Al3Y [P63/mmc, No. 194], Al on the Y site (AlY); PBEsol + dilute-defect thermodynamics with r2SCAN vibrations (remark: not checked against measurements); log10 ceq (per lattice site) at 400 °C, stoichiometric composition: -11.5; log10 of the equilibrium defect concentration per lattice site at 400 °C with 0.2 at.% excess Al: -2.7; log10 of the equilibrium defect concentration per lattice site at 400 °C with 0.2 at.% excess Y: -24.9
NiAl [Pm-3m], Al on Ni's site paired with interstitial Ni, lowest such form found; PBEsol + dilute-defect thermodynamics with r2SCAN vibrations (remark: not checked against measurements); log10 ceq (per lattice site) at 400 °C, stoichiometric composition: -34.9; log10 of the equilibrium defect concentration per lattice site at 400 °C with 0.2 at.% excess Al: -31.9; log10 of the equilibrium defect concentration per lattice site at 400 °C with 0.2 at.% excess Ni: -36.3
Ni3Si [Pm-3m, No. 221], Si vacancy (VSi); RPBE + dilute-defect thermodynamics with r2SCAN vibrations (remark: the same calculation in r2SCAN missed its lab check on diffusion in compounds; uses lower magnetic states in which it wasn't relaxed); log10 ceq (per lattice site) at 400 °C, stoichiometric composition: -14.4; log10 of the equilibrium defect concentration per lattice site at 400 °C with 0.2 at.% excess Ni: -10.9; log10 of the equilibrium defect concentration per lattice site at 400 °C with 0.2 at.% excess Si: -17.8
Al3Cu2 [P-3m1, No. 164], Al on the Cu site (AlCu); PBEsol + dilute-defect thermodynamics with r2SCAN vibrations (remark: not checked against measurements); log10 ceq (per lattice site) at 400 °C, stoichiometric composition: -8.8; log10 of the equilibrium defect concentration per lattice site at 400 °C with 0.2 at.% excess Al: -8.7; log10 of the equilibrium defect concentration per lattice site at 400 °C with 0.2 at.% excess Cu: -8.8
Al3V [I4/mmm, No. 139], vanadium on the Al site, site of multiplicity 4 and symmetry -4m2, D022 structure; r2SCAN + dilute-defect thermodynamics with r2SCAN vibrations (remark: not checked against measurements; uses lower magnetic states in which it wasn't relaxed); log10 ceq (per lattice site) at 400 °C, stoichiometric composition: -11.7; log10 of the equilibrium defect concentration per lattice site at 400 °C with 0.2 at.% excess Al: -21.1; log10 of the equilibrium defect concentration per lattice site at 400 °C with 0.2 at.% excess V: -4.5
Ir [Fm-3m, No. 225], monovacancy (VIr); RPBE + dilute-defect thermodynamics with r2SCAN vibrations (remark: the same calculation in r2SCAN missed its lab check on diffusion in compounds, but not in pure metals); log10 of the equilibrium defect site fraction at 400 °C (per lattice site): -10.4
AlSc [Pm-3m, No. 221], Al vacancy (VAl); r2SCAN + dilute-defect thermodynamics with r2SCAN vibrations (remark: this method missed its lab check on diffusion in compounds); log10 ceq (per lattice site) at 400 °C, stoichiometric composition: -7.3; log10 of the equilibrium defect concentration per lattice site at 400 °C with 0.2 at.% excess Al: -9.1; log10 of the equilibrium defect concentration per lattice site at 400 °C with 0.2 at.% excess Sc: -5.6
AlPt [P213, No. 198], Al on the Pt site (AlPt); PBEsol + dilute-defect thermodynamics with r2SCAN vibrations (remark: not checked against measurements); log10 ceq (per lattice site) at 400 °C, stoichiometric composition: -15.1; log10 of the equilibrium defect concentration per lattice site at 400 °C with 0.2 at.% excess Al: -2.7; log10 of the equilibrium defect concentration per lattice site at 400 °C with 0.2 at.% excess Pt: -23.7
HfSi [Pnma, No. 62], hafnium antisite on the silicon site paired with silicon interstitial, lowest such form found; PBEsol + dilute-defect thermodynamics with r2SCAN vibrations (remark: not checked against measurements); log10 ceq (per lattice site) at 400 °C, stoichiometric composition: -53.8; log10 of the equilibrium defect concentration per lattice site at 400 °C with 0.2 at.% excess Hf: -39.2; log10 of the equilibrium defect concentration per lattice site at 400 °C with 0.2 at.% excess Si: -62.7
NbSi2 [P6222], Si on Nb's site; PBEsol + dilute-defect thermodynamics with r2SCAN vibrations (remark: not checked against measurements); log10 ceq (per lattice site) at 400 °C, stoichiometric composition: -22.5; log10 of the equilibrium defect concentration per lattice site at 400 °C with 0.2 at.% excess Nb: -43.1; log10 of the equilibrium defect concentration per lattice site at 400 °C with 0.2 at.% excess Si: -2.7
Al3Li [Pm-3m, No. 221], Al on the Li site (AlLi); PBEsol + dilute-defect thermodynamics with r2SCAN vibrations (remark: not checked against measurements); log10 ceq (per lattice site) at 400 °C, stoichiometric composition: -2.1; log10 of the equilibrium defect concentration per lattice site at 400 °C with 0.2 at.% excess Al: -2.0; log10 of the equilibrium defect concentration per lattice site at 400 °C with 0.2 at.% excess Li: -2.1
Al2La [Fd-3m], interstitial La, in an open site, not as a dumbbell, lowest such form found; RPBE + dilute-defect thermodynamics with r2SCAN vibrations (remark: not checked against measurements); log10 ceq (per lattice site) at 400 °C, stoichiometric composition: -39.4; log10 of the equilibrium defect concentration per lattice site at 400 °C with 0.2 at.% excess Al: -44.8; log10 of the equilibrium defect concentration per lattice site at 400 °C with 0.2 at.% excess La: -32.9
Al3Ti [I4/mmm, No. 139], interstitial Ti (Ti_i), Ti-Al dumbbell on Al's site, oriented about ⟨001⟩, D022 structure; r2SCAN + dilute-defect thermodynamics with r2SCAN vibrations (remark: not checked against measurements; uses lower magnetic states in which it wasn't relaxed); log10 ceq (per lattice site) at 400 °C, stoichiometric composition: -33.7; log10 of the equilibrium defect concentration per lattice site at 400 °C with 0.2 at.% excess Al: -39.0; log10 of the equilibrium defect concentration per lattice site at 400 °C with 0.2 at.% excess Ti: -28.4
TaSi2 [P6222], Ta vacancy; PBEsol + dilute-defect thermodynamics with r2SCAN vibrations (remark: the same calculation in r2SCAN missed its lab check on diffusion in compounds); log10 ceq (per lattice site) at 400 °C, stoichiometric composition: -15.5; log10 of the equilibrium defect concentration per lattice site at 400 °C with 0.2 at.% excess Si: -2.7; log10 of the equilibrium defect concentration per lattice site at 400 °C with 0.2 at.% excess Ta: -28.6